DFT results

Formula	Symmetry	Case	Functional	Surface energy γ [J m-2]
LiAsF6·H2O	Imma	(211) surface	r2SCAN+rVV10	0.4
(312)-oriented Nb6AlSb surface	Pm-3	-	r²SCAN	2.1
(001)-oriented orthorhombic Sr2Si surface	-	-	r²SCAN	0.6
BaMnS2	Pnma	(130) surface	r2SCAN+rVV10	0.7
(001)-oriented Ho5SiS5 surface	C2/m	-	r²SCAN	0.9
(100)-oriented zinc-blende CdSe surface	F-43m	-	r²SCAN	0.5
Os2TaAl	Fm-3m	(111) surface	r²SCAN	3.8
(110)-oriented Nb3Cu surface	P4/nmm	-	r²SCAN	2.2
(111)-oriented Ti2NbBi surface	P42/mmc	-	DFT-LDA	1.7
(100)-oriented half-Heusler TiFeSb surface	-	-	r2SCAN+rVV10	1.8
Hg4SeS3	R3m	(11-20) surface	r²SCAN	0.2
(301)-oriented Nb4Fe4Si7 surface	I4/mmm	-	r²SCAN	2.3
(101)-oriented Mg2HgTe3 surface	Cc	-	r²SCAN	0.3
(210)-oriented Zr3Cd2O surface	P4132	-	r2SCAN+rVV10	1.8
Zr3Cu4Si2	P-62m	(21-31) surface	r²SCAN	2.1
(010)-oriented columbite MgNb2O6 surface	-	-	r²SCAN	1.1